Calculations on the (11-2) surface of Cs2BaTe2O8 [Cm] with DFT-r2SCAN yield a surface energy σ of 0.26 J m⁻².